Simulation summary

crystal  symmetry  method  remark  mixing energy relative to V2Sn3Te10 and Mo2Sn3Te10 in the C2/m structure [meV/atom]
VMoSn3Te10  Cm  HSE06 hybrid DFT  doubtful: it includes the strain energy of another functional's geometry  -7.646